Formula	Space group	System	Method	Result
ordered Hg₀.₅Zn₀.₅F₂(100)	Cmmm	film 14.0 angstroms in thickness	LDA	CBM depth below vacuum 6.9 eV
PtNiGa₂(110)	P4/mmm	film 8.5 angstroms in thickness	PBE	E_vac − EF 4.7 eV